{"compound": "Si2N2O on (001) silicon", "system": "Si dangling bond (backed by three Si, a centre of the Pb family) with added OH near the interface, 0.9 Å from interface 1 on the Si side", "method": "HSE", "remark": "one site in one model; its depth differs with its charge", "net spin moment (charge state 0) [μB]": 0.00}
{"compound": "α-cristobalite SiO2(101) with 4.9 single silanols per nm²", "system": "band of the rock of CH3 bonded to Si (the highest in wavenumber of 3 such; 3 modes per cell) at the reacting site before the step O-SiMe3* + [AlMe2(OiPr)]2 → O-Al2Me3(OiPr)2* + SiMe4 (earlier: SiMe3(NMe2) binds at O-H and loses NMe2 as HNMe2), 1.6 nm² cell", "method": "r²SCAN+rVV10", "remark": "not checked against measurements", "infrared intensity (per cell, field normal to the surface) [km/mol]": 18}
{"compound": "NiCl2(10-14) with one added NiCl2 unit", "system": "added Ni atom (originally bonded to 4 Cl) carrying 1 OCH3 (the surface has 1 Cl fewer), 1.44 nm² cell", "method": "r²SCAN+rVV10", "Bader charge of the Ni atom [e]": 1.08, "total Bader charge of the ligands [e]": -0.56, "outward displacement of the Ni atom [Å]": 0.79, "length of the Ni atom's shortest bond to the surface [Å]": 2.13, "number of the Ni atom's remaining bonds to the surface": 2}
{"compound": "ordered Hf0.5Zr0.5O2", "space_group": "Pc, no. 7", "system": "complex formed by C replacing O and a H interstitial defect, on the O sublattice with 2 Hf and 2 Zr neighbours, average bond length 2.19 Å, total magnetization 1 μB for q = -2 and 0 μB for q = -3, in a metastable structure at q = -2", "method": "DD-r²SCAN", "remark": "one charge is never the lowest (negative U); such values missed their lab check", "emission width at 0 K (electron capture at charge -2) [eV]": 0.51}
{"compound": "gaseous Co(CO)(thf)", "system": "name: carbonyl(tetrahydrofuran)cobalt", "method": "ωB97M-V//ωB97X-D3(BJ)", "remark": "not checked against measurements", "adiabatic ionization energy [eV]": 5.49}
{"compound": "non-crystalline LaAlO3", "system": "reaction La-O + H2 → La-H + H-O of one molecule with one La-O bond, attack at the La of one LaO7 unit, on a typical 2.64 Å bond whose leaving O is linked to 2 Al and 1 La at 92° and 113° to it", "method": "r²SCAN+rVV10", "remark": "this method missed its lab check on reaction energies; a learned potential made the glass; other bonds change too; the search is unsure in glasses with a metal; the attacked bond doesn't fully break", "free energy of reaction (each gas at 1 bar, 25 °C) [eV]": 1.96, "free energy of reaction (each gas at 1 bar, 400 °C) [eV]": 2.46, "free energy of reaction (each gas at 1 bar, 900 °C) [eV]": 3.13}
{"compound": "diamond cubic Si", "space_group": "Fd-3m", "system": "Ge on Si's site next to S on Si's site, charge +1, spin 1/2, about C3v symmetry, nucleus: Si with 4 Si at 2.35 to 2.36 Å, 7.97 Å from the atom with the most spin, mean of 3 alike", "method": "HSE", "net spin on the atom (in its Voronoi cell) [electrons]": 0.007, "net s spin on the atom (in its PAW sphere) [electrons]": 0.001, "net p spin on the atom (in its PAW sphere) [electrons]": 0.001}
{"compound": "baddeleyite (ZrO2)", "system": "vanadium replacing Zr, charge +2, spin 1/2, about C1 symmetry, nucleus: Zr with 7 O at 2.01 to 2.32 Å, 2.15 Å from the atom with the most spin", "method": "DD-PBE0 on HSE06 geometries", "remark": "hardly checked against measurements for such a metal; a lower, rearranged state exists; the isotropic part is numerically unsure by about 3 MHz; the isotropic part lacks core polarization", "isotropic ⁹¹Zr hyperfine coupling a [MHz]": 10.9}
{"compound": "monoclinic HfO2", "space_group": "P2_1/c, no. 14", "system": "complex formed by N replacing O and S replacing O, charge 0, spin 1/2, on the O site with 4 Hf at a mean 2.20 Å and the O site with 3 Hf at a mean 2.08 Å, about C1 symmetry, nucleus: O with 4 Hf at 2.14 to 2.30 Å, 5.36 Å from the atom with the most spin", "method": "DD-PBE0 on HSE06 geometries", "remark": "this charge is never the stable one; the sign means little, as η is near 1", "quadrupole coupling eQVzz/h of ¹⁷O [MHz]": 0.89}
{"compound": "conversion of HF + SiF3(Ge(GeH3)3) to SiF4 + GeH(GeH3)3 in water", "system": "in pure water, 1 M undissociated molecules, continuum solvation only", "method": "PBE0-D3(BJ)/SMD//B3LYP-D4", "remark": "checked against only a few measurements; the continuum hydrates HF too weakly", "Gibbs energy of reaction at 25 °C [kJ/mol]": -85.7}
{"compound": "reaction TaCpN* + H* → TaN* + CpH* on N-terminated ε-TaN(10-11)", "method": "optB88-vdW//rev-vdW-DF2", "remark": "the same calculation in rev-vdW-DF2 missed its lab check; the saddle is only one stage's, and another may be higher; DFT didn't follow the whole path", "activation barrier from the separately adsorbed reactants [eV]": 2.97}
{"compound": "orthorhombic MoN", "space_group": "Pnma, no. 62", "system": "migration of the Br interstitial, in its equilibrium configuration Br kicks out a host N atom and occupies its site", "method": "PBEsol on rescaled r²SCAN geometries", "remark": "not checked against measurements; the small cell strains the interstitial, raising its energy; the small cell strains the saddle, raising its energy; the barrier along one axis is at rougher settings; one hop wasn't confirmed by a DFT saddle, so a barrier may be higher; a lower path may have been missed", "migration barrier for diffusion along [010] (without zero-point energy) [eV]": 4.98, "migration barrier for diffusion along [010] (with zero-point energy from r2SCAN) [eV]": 4.96}